{"compound": "O-deficient site (V_O) with added F close to the a-HfO2/a-In2O3 interface", "system": "2.0 Å from interface 1 on the amorphous HfO2 side", "method": "HSE06", "remark": "one site in one model; shallow levels aren't counted", "stable charge state q for any EF in the a-In2O3 gap [e]": 1}